PBE run on Zn2GeO4 (space group No. 122), (110) slab, thickness t = 7.6 Å finished: valence band maximum below the vacuum level = 7.44 eV
PBEsol+D3(BJ) run on argutite (GeO2), (110) slab, thickness t = 12.5 Å finished: valence band maximum below the vacuum level = 7.85 eV
SevenNet-l3i5 (machine-learned potential) run on CoAl6 (space group No. 139) finished: minimum optical phonon frequency ω_min at the Γ point (imaginary modes negative) = 45.07 1/cm
PBE run on Sn2GeSSe5, In on the Sn site (next to 2 S and 4 Se) in a sheet, dopant: In, 16.7% (remark: doubtful) finished: electron work function = 5.73 eV
SevenNet-0 (machine-learned potential) run on ZrTaNbVC4 (space group R3m) finished: average volume per atom = 11.2 Å³/atom
PBE run on Ta2O5 (space group No. 55), As on the O site (site 1 of 3), site fraction 1/20 finished: total spin magnetic moment of the cell = 1 μB, maximum atom-resolved spin moment = 0.398 μB
rev-vdW-DF2 run on Ge2SSe (space group P21/m) finished: hole effective mass (harmonic mean over directions) = 0.473 m₀
AM05 run on SnSi3Ge4 (space group R3m), As substituting for Ge (site 2 of 4), 25% As finished: density of states within about 0.4 eV of the Fermi energy = 0.242 states/eV per atom
PBEsol run on Sc2ZnO4 (space group No. 227) finished: hole effective mass (harmonic mean over directions) = 0.922 m₀, Voigt–Reuss–Hill shear modulus = 75.98 GPa, VRH Young's modulus = 197.1 GPa, C11 = 240.2 GPa, C12 = 122.6 GPa, C44 = 90.16 GPa
r2SCAN run on alpha-Hf, (10-10) slab, thickness t = 16.4 Å finished: electron work function = 3.89 eV; vs observed: Hf (P63/mmc): work function 3.53 eV (thermionic)
PBEsol run on CdBiS2Br (space group No. 12), (100) slab, thickness t = 13.3 Å finished: theoretical energy band gap = 0.82 eV
PBEsol run on Ge3Si3N8 (space group No. 9), B on the Ge site (site 1 of 3), site fraction 1/6 finished: ΔE_sub = 0.37 eV